Calculated properties

1. YTi4N6 in Cmcm, #63: r²SCAN G-modulus 159 GPa, Young's modulus 391 GPa
2. BiGaS3 in P21/c, #14: r2SCAN+rVV10 ΔHf -0.60 eV per atom
3. cubic perovskite SrFeO3 (2 1 1) surface: r²SCAN (remark: on (211)) activation barrier Ea for dissociative adsorption of NH3(g) calculated with the r2SCAN functional 0.00 eV
4. aurihydrargyrumite (Au6Hg5), (11-20) surface: r²SCAN WF 4.68 eV
5. MgTi4N5 in I4/m: r²SCAN cell volume per atom 9.5 A^3/atom
6. Zn2C8O8N12H20BrCl3 in P1, #1: HSE06+D3 calculated minimum vertical gap between the valence and conduction bands 6.07 eV, calculated fundamental gap including spin–orbit effects 5.90 eV, density 2.16 g cm⁻³, decomposition energy (negative if stable) 22 meV per atom
7. ordered Hg0.8Cd0.2Se (0 0 1) surface in I-4m2, #119: r2SCAN+rVV10 surface energy σ 0.26 J/m2
8. Pr3BiO6 (21-34) surface in R-3, #148: r²SCAN surface energy σ 0.88 J/m2
9. Th3MgBi5 in P63/mcm, #193: r2SCAN+rVV10 minimum anti-site pair energy 0.98 eV
10. Cs2BiSb2 in Fmmm, #69: HSE06 with spin-orbit coupling offset of the lowest direct bandgap above the fundamental bandgap (HSE06 hybrid functional with spin–orbit interaction) 0.00 eV, HSE06 band gap reduction due to spin-orbit coupling 0.02 eV
11. RuMo2Se4 in P-1, neutral Mo vacancy, Mo-rich: r2SCAN+rVV10 formation enthalpy 3.71 eV
12. NaInS2 in R-3m, #166: HSE06+D3 ΔHf -1.10 eV per atom